According to LAK, La2PbHfO6 (space group R3) has an energy of formation of -3.3 eV per atom.
According to hybrid DFT (HSE06), In₂Ga₂S₃Te (space group Pm) (remark: doubtful: it includes the strain energy of another functional's geometry) has an energy of formation of -0.5 eV per atom.